Simulation summary

Calculations on Ta2Nb3N5 (P-6m2) (+1.2% biaxial strain in the (0001) plane) with PBEsol yield a strain normal to the (0001) plane of -0.434 %.
Calculations on MoFeSn (P6_3/mmc) (-2% biaxial strain in the (0001) plane) with PBEsol yield a strain normal to the (0001) plane of 1.513 %.
Calculations on TaNbN2 (P-6) (-0.5% biaxial strain in the (0001) plane) with PBEsol yield a strain normal to the (0001) plane of 0.260 %.
With PBEsol, we obtain for MgSO (R3m) (+1.6% biaxial strain in the (0001) plane) a strain normal to the (0001) plane of -0.632 %.
Calculations on ZrRuN2 (R-3m) (-1% biaxial strain in the (0001) plane) with PBE yield a strain normal to the (0001) plane of 0.809 %.
Calculations on InAlCO (P3m1) (-1.2% biaxial strain in the (0001) plane) with PBEsol yield a strain normal to the (0001) plane of 0.948 %.
With PBE+D3(BJ), we obtain for HfZrTiTe6 (P3m1) (+0.75% biaxial strain in the (0001) plane) a strain normal to the (0001) plane of -0.361 %.
Calculations on In5AlN6 (P3m1) (-0.75% biaxial strain in the (0001) plane) with PBE yield a strain normal to the (0001) plane of 0.512 %.
Calculations on Mo4SSe7 (P3m1) (-2.4% biaxial strain in the (0001) plane) with PBE+D3(BJ) yield a strain normal to the (0001) plane of 0.992 %.
With PBEsol, we obtain for Li4TaBiV2O12 (R3) (+0.8% biaxial strain in the (0001) plane) a strain normal to the (0001) plane of -0.431 %.
Calculations on HfMoN2 (P-6m2) (-0.75% biaxial strain in the (0001) plane) with PBEsol yield a strain normal to the (0001) plane of 0.669 %.
With PBE+D3(BJ), we obtain for TaW2MoSe8 (P3m1) (-1.2% biaxial strain in the (0001) plane) a strain normal to the (0001) plane of 0.436 %.
Calculations on α-gallium phosphate (P3_121) (+1.5% biaxial strain in the (0001) plane) with PBE yield a strain normal to the (0001) plane of -0.763 %.
Calculations on Zr3TiN4 (R-3m) (-2% biaxial strain in the (0001) plane) with PBEsol yield a strain normal to the (0001) plane of 1.678 %.
With PBEsol, we obtain for NbSi5C6 (P3m1) (+0.8% biaxial strain in the (0001) plane) a strain normal to the (0001) plane of -0.269 %.
Calculations on Ti3TaCo12 (R-3m) (+1.2% biaxial strain in the (0001) plane) with LDA yield a strain normal to the (0001) plane of -0.658 %.
With PBEsol, we obtain for HfMoFe2Sb2 (R3m) (+1% biaxial strain in the (0001) plane) a strain normal to the (0001) plane of -0.904 %.
Calculations on Hf4TiCN4 (R3m) (-1.5% biaxial strain in the (0001) plane) with PBEsol yield a strain normal to the (0001) plane of 1.210 %.
Calculations on GeSSe (P3m1) (-0.8% biaxial strain in the (0001) plane) with PBE+D3(BJ) yield a strain normal to the (0001) plane of 0.684 %.
Calculations on CoZn (P-6m2) (+0.75% biaxial strain in the (0001) plane) with PBEsol yield a strain normal to the (0001) plane of -0.501 %.
With rev-vdW-DF2, we obtain for WNbSe3Te (P3m1) (+2% biaxial strain in the (0001) plane) a strain normal to the (0001) plane of -0.888 %.
Calculations on rhombohedral antimony (R-3m) (+1% biaxial strain in the (0001) plane) with PBE yield a strain normal to the (0001) plane of -1.074 %.
With PBEsol, we obtain for Cu2InAlO4 (P-3m1) (-0.8% biaxial strain in the (0001) plane) a strain normal to the (0001) plane of 0.402 %.
With PBEsol, we obtain for Ti3Co3Ge2Si (P-62m) (-4.5% biaxial strain in the (0001) plane) a strain normal to the (0001) plane of 4.575 %.
With PBEsol, we obtain for hexagonal-diamond germanium (-1.2% biaxial strain in the (0001) plane) a strain normal to the (0001) plane of 0.437 %.
With PBE, we obtain for PbSnBi2 (P3m1) (-0.75% biaxial strain in the (0001) plane) a strain normal to the (0001) plane of 0.629 %.
With PBE+D3(BJ), we obtain for CdI2-type hafnium disulfide (+3% biaxial strain in the (0001) plane) a strain normal to the (0001) plane of -1.307 %.
With PBE+D3(BJ), we obtain for In4Se3S (R3m) (-2.4% biaxial strain in the (0001) plane) a strain normal to the (0001) plane of 2.054 %.
Calculations on Ga6PN5 (P31m) (+1.5% biaxial strain in the (0001) plane) with PBEsol yield a strain normal to the (0001) plane of -0.714 %.
With PBEsol, we obtain for MgB2ZrO6 (R-3) (-2.25% biaxial strain in the (0001) plane) a strain normal to the (0001) plane of 2.151 %.
Calculations on ThGa2 (P6/mmm) (-1.5% biaxial strain in the (0001) plane) with PBEsol yield a strain normal to the (0001) plane of 1.544 %.
Calculations on Ge2SbAlTe5 (P3m1) (-2% biaxial strain in the (0001) plane) with rev-vdW-DF2 yield a strain normal to the (0001) plane of 1.907 %.